Compound & Symmetry & System & Functional & Remark & Result \\
\hline
ordered In$_{0.5}$Al$_{0.5}$P & P$\bar{4}$m2 & Mg$_\text{In}$ & HSE06 hybrid DFT & not checked against measurements & highest stable charge 0.00 e; lowest stable charge -1 e \\
rhombohedral YOF & R-3m & Pd on Y's site & HSE06 hybrid DFT & a further charge may be stable & highest stable charge 1 e; lowest stable charge -3 e \\
Al$_{7}$BN$_{8}$ & Cm & Fe$_\text{Al}$, ordered compound, not a random alloy, Wyckoff site 4b, 4 × N at d$_{avg}$ = 1.90 Å & HSE06 hybrid DFT & a further charge may be stable; this method missed its lab check & highest stable charge 2 e \\
orthorhombic antimony selenide & - & Sc$_\text{Sb}$, 4c site, 5-fold coordinated by selenium, average site–Se distance 2.84 Å & DD-RSH-CAM & a charge may not be stable; a further charge may be stable & highest stable charge 2 e; lowest stable charge 0.00 e \\
clausthalite (lead selenide) & - & La$_\text{Pb}$ & DD-RSH-CAM & a further charge may be stable; this method missed its lab check & highest stable charge 1 e; lowest stable charge 0.00 e \\
HfZrO4 & Cmmm & Cr on Zr's site & HSE06 hybrid DFT & a charge may not be stable; this method missed its lab check & highest stable charge 2 e \\
ordered In$_{0.25}$Al$_{0.75}$P & P$\bar{4}$3m & Pb$_\text{Al}$, alloy with an ordered atomic arrangement & HSE06 hybrid DFT & this method missed its lab check & highest stable charge 1 e; lowest stable charge -1 e \\
BiSbTe3 & P2/m & Ag on Bi's site, an ordered alloy & DD-RSH-CAM & a further charge may be stable; this method missed its lab check & highest stable charge 0.00 e; lowest stable charge -2 e \\
ordered Mg$_{0.25}$Zn$_{0.75}$Se & P$\bar{4}$3m & Ta$_\text{i}$, alloy with an ordered atomic arrangement & r2SCAN with HSE06 band edges & a lower state may be missing; a charge may not be stable; a further charge may be stable & highest stable charge 5 e \\
magnesium aluminate spinel & Fd$\bar{3}$m & Ag$_\text{Mg}$ & r2SCAN with HSE06 band edges & this method missed its lab check & highest stable charge 2 e; lowest stable charge -1 e \\
zinc-blende ZnS & F-43m & Si on Zn's site & r2SCAN with HSE06 band edges & a further charge may be stable & highest stable charge 2 e; lowest stable charge 0.00 e \\
ferroelectric lithium niobate & - & K$_\text{i}$ & HSE06 hybrid DFT & a lower state may be missing; the guest may have taken a host atom's site; a further charge may be stable; this method missed its lab check & highest stable charge 1 e; lowest stable charge 0.00 e \\
Zn2SnO4 & P4122 & Ba on Sn's site & r2SCAN with HSE06 band edges & the carriers may be the host's own; a charge may not be stable; a further charge may be stable & highest stable charge 3 e \\
MgZnO2 & Pmc21 & In on Zn's site, an ordered alloy & r2SCAN with HSE06 band edges & a further charge may be stable; this method missed its lab check & highest stable charge 1 e; lowest stable charge 0.00 e \\
rutile germanium dioxide & P4$_{2}$/mnm & La$_\text{Ge}$ & HSE06 hybrid DFT & a further charge may be stable; not checked against measurements & highest stable charge 0.00 e; lowest stable charge -1 e \\
ordered Ga$_{0.5}$Al$_{0.5}$Sb & P$\bar{4}$m2 & Ni$_\text{i}$, alloy with an ordered atomic arrangement & HSE06 hybrid DFT & a lower state may be missing; this method missed its lab check & highest stable charge 1 e; lowest stable charge 0.00 e \\